Simulation summary

1. rutile GeO2, defect pair of Ga incorporated on the Ge sublattice and an interstitial H atom, charge 0, C1 symmetry, local vibrational mode: the 2nd highest of 3, a bend or wag of H across its bond to O: r2SCAN deuterium isotopic shift Δν in the harmonic approximation (D substituted for the defect H) -345.9 cm^-1, harmonic frequency ratio r = ω(H)/ω(D) for deuterium substitution of the defect's hydrogen 1.373, ¹⁶O → ¹⁸O isotope shift of the harmonic frequency for an O atom 0.98 Å from the defect H atom -1.9 cm^-1
2. amorphous InGaZnO4 of low density (4.75 g/cm³), O atom (bonded to 1 In and 2 Ga; 2.74 Å from the defect) at an O vacancy holding two H (charge 0; as two H on metals; the missing O was bonded to 1 Ga and 2 Zn; nearest metals Ga at 1.8 Å, Zn at 2.0 Å, Zn at 2.8 Å, In at 2.9 Å and Ga at 3.7 Å): LAK on r2SCAN geometries (remark: such values missed their lab check; a learned potential made the glass) NQCC C_Q for ¹⁷O 4.42 MHz
3. the transition state of the gas-phase reaction SiCl3(CH2CH2CH3) + cyclo[CH2SiH2CH2SiH2] → SiCl2(CH2CH2CH3)(CH2SiH2CH2SiH2Cl), singlet path; second reactant: a molecular model of a carbosilane ring of two Si; surface modeled: a low-k organosilicate: ωB97X-D3(BJ) Si···Cl separation in the nascent bond 2.84 angstrom, Mayer bond order (MBO) of the Si–Cl bond being formed 0.20
4. Al ad-cluster of 2 atoms on a freestanding MoS2 sheet one layer thick, lacking one in 16 of its top S atoms, best structure from the search, no reaction with the substrate: PBEsol (remark: the same calculation in r2SCAN+rVV10 missed its lab check; each separated part has a vacancy of its own; the flat form isn't level) binding energy per atom relative to isolated adatoms (positive = bound) 0.30 eV, binding energy of one atom to the rest of the adsorbed cluster, relative to an isolated adatom (positive if bound) 0.60 eV